## Hf2CSb (space group P63/mmc), neutral Hf vacancy, 32-atom cell, from the pure elements
r²SCAN results
ΔEf: 3.60 eV

## rhombohedral La2FeZnO6 (space group R-3), neutral Fe antisite on the Zn site (Fe_Zn), 40-atom supercell, referenced to the pure elements
r²SCAN results
ΔEf: -0.58 eV

## orthorhombic W3CoB3 (space group Cmcm), neutral B-site vacancy (V_B) (9-fold site), 42-atom supercell, referenced to the pure elements
r²SCAN results
ΔEf: 1.45 eV

## trigonal MgZn5S5Te (space group P3m1), neutral Zn antisite on the Mg site (Zn_Mg), 48-atom supercell, referenced to the pure elements
TM results
remark: doubtful: it includes the strain energy of another functional's geometry
ΔEf: 1.39 eV

## Sr2Pt4Ga3Bi (space group C222), neutral Sr vacancy, 30-atom cell, from the pure elements
HSE results
remark: doubtful: it includes the strain energy of another functional's geometry
ΔEf: 3.66 eV

## trigonal Sc3Ir2Ga3 (space group P31m), neutral Ir antisite on the Ga site (Ir_Ga), 24-atom supercell, referenced to the pure elements
r²SCAN results
ΔEf: 0.06 eV

## K2OsBr6 (space group Fm-3m), neutral Br-on-Os antisite, 36-atom cell, from the pure elements
GGA-PBEsol results
remark: doubtful: the cell's symmetry or starting geometry may have kept it from a lower structure
ΔEf: 2.51 eV

## tetragonal ZnAl5S8 (space group I-4m2), neutral S-site vacancy (V_S) (next to 3 Al and 1 Zn), 28-atom supercell, referenced to the pure elements
r²SCAN results
ΔEf: 3.57 eV

## Zr2CuAs4 (space group P-4m2), neutral Zr-on-Cu antisite, 28-atom cell, from the pure elements
HSE results
remark: doubtful: it includes the strain energy of another functional's geometry
ΔEf: 0.47 eV

## Ga2Al2P3Sb (space group C2), neutral P-on-Al antisite, 32-atom cell, from the pure elements
r²SCAN results
ΔEf: 2.95 eV

## triclinic CsGeBrI2 (space group P1), neutral Ge-site vacancy (V_Ge), 30-atom supercell, referenced to the pure elements
DFT-LDA results
remark: doubtful: it includes the strain energy of another functional's geometry
ΔEf: 1.17 eV

## Sr2CaAg2Al7 (space group C2/m), neutral Sr interstitial, 36-atom cell, from the pure elements
SevenNet-0 (machine-learned potential) results
ΔEf: 2.85 eV

## V2CrGaO6 (space group R3), neutral V-on-Cr antisite, 40-atom cell, from the pure elements
HSE results
remark: doubtful: it includes the strain energy of another functional's geometry
ΔEf: -1.07 eV

## tetragonal Sc2CoNiGa10 (space group P4/mmm), neutral Ga-site vacancy (V_Ga) (next to 8 Ga and 4 Sc), 28-atom supercell, referenced to the pure elements
r²SCAN results
ΔEf: 1.03 eV

## trigonal HfMoN (space group P3m1), neutral Hf-site vacancy (V_Hf), 27-atom supercell, referenced to the pure elements
HSE results
remark: doubtful: it includes the strain energy of another functional's geometry
ΔEf: 3.81 eV

## hexagonal Ta2NbN3 (space group P6_3/mmc), neutral N-site vacancy (V_N) (next to 6 Ta), 48-atom supercell, referenced to the pure elements
GGA-PBEsol results
ΔEf: 3.59 eV

## La2NTe (space group Cccm), neutral Te vacancy, 32-atom cell, from the pure elements
PET-OMAD-S (machine-learned potential) results
ΔEf: 3.43 eV

## monoclinic Zn5S3Te2 (space group Cm), neutral Te-site vacancy (V_Te) (site 2 of 2), 30-atom supercell, referenced to the pure elements
GAM results
remark: doubtful: it includes the strain energy of another functional's geometry
ΔEf: 1.36 eV

## orthorhombic Ba5RhAu2 (space group Pbam), neutral Au-site vacancy (V_Au), 32-atom supercell, referenced to the pure elements
HSE results
remark: doubtful: it includes the strain energy of another functional's geometry
ΔEf: 1.48 eV

## Sc3As2Te (space group I4/mmm), neutral As vacancy, 30-atom cell, from the pure elements
GGA-PBEsol results
ΔEf: 3.37 eV

## monoclinic Ga7As4Sb3 (space group Cm), neutral Ga-site vacancy (V_Ga) (site 3 of 7), 28-atom supercell, referenced to the pure elements
GGA-PBEsol results
remark: doubtful
ΔEf: 2.44 eV

## cubic Pd3Sb2S2 (space group I2_13), neutral Pd antisite on the Sb site (Pd_Sb), 28-atom supercell, referenced to the pure elements
PET-OMAD-S (machine-learned potential) results
remark: doubtful: this method may have relaxed the cell to another structure than the given one
ΔEf: 1.03 eV

## Zr3Pd4Sb4 (space group P1), neutral Zr vacancy (11-fold site), 33-atom cell, from the pure elements
BEEF-vdW results
remark: doubtful: it includes the strain energy of another functional's geometry
ΔEf: 2.49 eV

## monoclinic Mg2Pb5S5Se2 (space group Cm), neutral S-site vacancy (V_S) (site 3 of 5), 42-atom supercell, referenced to the pure elements
MS-B86bl results
remark: doubtful: it includes the strain energy of another functional's geometry
ΔEf: 1.70 eV

## RbAsO2 (space group Pbcm), neutral As vacancy, 32-atom cell, from the pure elements
HSE results
remark: doubtful: it includes the strain energy of another functional's geometry
ΔEf: 6.46 eV

## tetragonal Sr2Rh2GeSi (space group P4mm), neutral Si self-interstitial (Si_i), 24-atom supercell, referenced to the pure elements
HSE results
remark: doubtful: it includes the strain energy of another functional's geometry
ΔEf: -0.07 eV

## orthorhombic SnSi5C3Ge3 (space group Pmm2), neutral Sn antisite on the Si site (Sn_Si) (site 4 of 5), 48-atom supercell, referenced to the pure elements
r²SCAN results
ΔEf: 0.69 eV

## InAl5P3Sb3 (space group P3m1), neutral Sb vacancy (site 1 of 3), 48-atom cell, from the pure elements
vdW-DF-cx results
remark: doubtful: it includes the strain energy of another functional's geometry
ΔEf: 0.93 eV

## TaRu3B (space group Pm-3m), neutral Ta interstitial, 40-atom cell, from the pure elements
BLYP results
remark: doubtful: it includes the strain energy of another functional's geometry
ΔEf: 6.36 eV

## hexagonal Ti2Al (space group P6_3/mmc), neutral Ti-site vacancy (V_Ti) (11-fold site), Al-rich environment, 36 atoms per supercell
r²SCAN results
ΔEf: 1.52 eV

## Cs3KS2 (space group P-4m2), neutral Cs vacancy (site 1 of 3), 24-atom cell, from the pure elements
r²SCAN results
ΔEf: 2.68 eV

## cubic NbMo15 (space group Pm-3m), neutral Nb antisite on the Mo site (Nb_Mo) (site 1 of 4), Nb-rich environment, 32 atoms per supercell
PET-MAD-S 1.6 (machine-learned potential) results
ΔEf: -0.26 eV